DFT results

CuSc2O4 in P21/c / DFT (r2SCAN) / density 4.64 g/cm³ / energy above competing phases 54 meV/atom / cohesive energy 6.25 eV/atom
NbPTe₃Se in P4/nmm, tetragonal / r2SCAN+rVV10 / density 6.39 g/cm³ / energy above competing phases 210 meV/atom / cohesive energy 3.66 eV/atom / states at Fermi level 0.69 per eV per atom